Calculated properties

With r2SCAN+rVV10, we obtain for (Zn, Hf)-codoped w-GaN with Zn on 16.7% and Hf on 16.7% of cation sites ((0001) film at +2% biaxial strain, one quasi-random Ga32Zn8Hf8N48 cell) a CN_eff(Ga) of 3.9, a mean bond distance of Ga to its bonded neighbours of 1.967 Å, a CN_eff(Zn) of 3.9, a mean bond distance of Zn to its bonded neighbours of 2.054 Å, a CN_eff(Hf) of 4.0 and a mean bond distance of Hf to its bonded neighbours of 2.060 Å.
With r2SCAN+rVV10, we obtain for Ga-doped tetragonal (P42/nmc) ZrO2 with Ga on 6.25% of cation sites and compensating vacancies on 1.56% of O sites (clamped to the polar phase's (001) plane at 0% biaxial strain, in its own lowest orientation, one quasi-random Zr30Ga2O63 cell) a CN_eff(Ga) of 4.0, a mean bond distance of Ga to its bonded neighbours of 1.884 Å, a CN_eff(Zr) of 6.3, a mean bond distance of Zr to its bonded neighbours of 2.141 Å, a CN_eff(O) of 3.1 and a mean bond distance of O to its bonded neighbours of 2.122 Å.
Calculations on rock salt GaN with Gd on 8.33% of the cation sites (stress-free, one quasi-random Ga44Gd4N48 cell) with r2SCAN+rVV10 yield a CN_eff(Ga) of 5.7, a mean bond distance of Ga to its bonded neighbours of 2.113 Å, a CN_eff(Gd) of 5.9, a mean bond distance of Gd to its bonded neighbours of 2.328 Å, a CN_eff(N) of 5.6 and a mean bond distance of N to its bonded neighbours of 2.124 Å.